Within r²SCAN, Pd on Hf's site in monoclinic HfO2 in P21/c (net spin 0 μB at charge 0 and 1 μB at charge -1) (remark: the host also self-traps holes; such energies were too low in their lab check) is found to have a vertical photoluminescence energy for hole capture at charge -1 of 0.76 eV and a vertical optical ionization energy, hole to the valence band, initial charge state 0 of 2.88 eV.